{"formula": "C15 ZrZn2", "sg": "Fd-3m", "xc": "rev-vdW-DF2", "maximum phonon frequency without LO-TO splitting [cm⁻¹]": 266, "E_ZPE [eV atom⁻¹]": 0.026, "phonon entropy at 298 K per mole of formula units [J/(mol K)]": 108.7}
{"formula": "D022 Al3Ta", "sg": "I4/mmm", "xc": "rev-vdW-DF2", "maximum phonon frequency without LO-TO splitting [cm⁻¹]": 390, "E_ZPE [eV atom⁻¹]": 0.045, "phonon entropy at 298 K per mole of formula units [J/(mol K)]": 98.7}
{"formula": "Nb2P5", "sg": "Pnma", "xc": "rev-vdW-DF2", "maximum phonon frequency without LO-TO splitting [cm⁻¹]": 483, "E_ZPE [eV atom⁻¹]": 0.050, "phonon entropy at 298 K per mole of formula units [J/(mol K)]": 155.3}
{"formula": "Zr5Al3", "sg": "I4/mcm", "xc": "rev-vdW-DF2", "maximum phonon frequency without LO-TO splitting [cm⁻¹]": 372, "E_ZPE [eV atom⁻¹]": 0.033, "phonon entropy at 298 K per mole of formula units [J/(mol K)]": 260.1}